crystal & space group & system & functional & result \\
\hline
Pb₅Si₆ & C2/c, monoclinic & at 6 GPa & DFT (PBEsol) & electronic density of states near the Fermi level (within about 0.4 eV) 0.429 states/eV per atom \\
RuCoAl₂ & Fm3̄m, cubic & - & PET-OMat-S (machine-learned potential) & lowest zone-center optical phonon frequency (negative if imaginary) 209.3 cm-1 \\
Ge₃Si₃N₈ & C2, monoclinic & - & DFT (PBE) & shortest Ge–neighbor distance in the first coordination shell 1.847 angstrom; maximum distance from Ge to its first-shell neighbors 1.881 angstrom \\
HfTiPt₂S₈ & C2/m, monoclinic & - & PET-MAD-S 1.6 (machine-learned potential) & modulus of rigidity (Hill average) 23.32 GPa; Hill-averaged Young's modulus 59.25 GPa; Poisson's ratio νH in the Hill approximation 0.270; longitudinal sound velocity vl (polycrystalline) 3.562 km s⁻¹; S-wave velocity of the polycrystalline material 1.998 km s⁻¹; Debye temperature (elastic) 241.2 K \\